Simulation summary

Calculations on a neutral Nb vacancy (site 3 of 3) in Nb3MoN4 (Pmm2) (32-atom cell) with DFT (PBE) yield a DOS near E$_{F}$ (about ±0.4 eV) of 0.256 states/eV per atom.

With revPBE, we obtain for intermetallic NaYBi (No. 139) a DOS near E$_{F}$ (about ±0.4 eV) of 0.471 states/eV per atom.

Calculations on a neutral oxygen-site vacancy ($\mathrm{V_{O}}$) (5-fold site) in strontium ruthenium oxide (SrRuO$_{3}$) (No. 63) (30-atom simulation cell) with DFT (PBEsol) yield a DOS near E$_{F}$ (about ±0.4 eV) of 0.619 states/eV per atom.

With r2SCAN+rVV10, we obtain for HfTi6N7 (I4/mmm) a DOS near E$_{F}$ (about ±0.4 eV) of 0.408 states/eV per atom.

Calculations on titanium vanadium silicide (TiVSi$_{4}$) (No. 11) with DFT (PBEsol) yield a DOS near E$_{F}$ (about ±0.4 eV) of 0.502 states/eV per atom.

With DFT (PBEsol), we obtain for neutral tantalum on the tungsten site ($\mathrm{Ta_{W}}$) in intermetallic W$_{2}$Ta$_{3}$ (No. 69) (35-atom simulation cell) a DOS near E$_{F}$ (about ±0.4 eV) of 0.882 states/eV per atom.

With PBE+D3, we obtain for SrCd (Pm-3m) a DOS near E$_{F}$ (about ±0.4 eV) of 0.726 states/eV per atom.

With DFT (PBE), we obtain for neutral calcium on the germanium site ($\mathrm{Ca_{Ge}}$) (5-fold site) in calcium beryllium germanide (CaBe$_{2}$Ge$_{2}$) (No. 129) (30-atom simulation cell) a DOS near E$_{F}$ (about ±0.4 eV) of 0.220 states/eV per atom.